Computed values

Within r2SCAN, Ba2Pd4AuGe3 (space group P-4m2) is found to have a calculated fundamental gap including spin–orbit effects of 0.00 eV. Within r2SCAN, Hf2FeNiBi2 (space group I-42d) is found to have a volume per atom of 19.6 Å3/atom.